{"compound": "C₂₂H₄F₈O₂", "space_group": "P1̄, No. 2", "system": "under an applied pressure of 6 GPa", "method": "r2SCAN+D3(BJ)", "lowest optical phonon frequency at Γ (imaginary shown as negative) [1/cm]": 61.35}
{"compound": "Co-Cu compound CoCu₇", "space_group": "Fm3̄m, No. 225", "method": "HSE06", "remark": "not the ground state; doubtful", "lowest optical phonon frequency at Γ (imaginary shown as negative) [1/cm]": 107.4}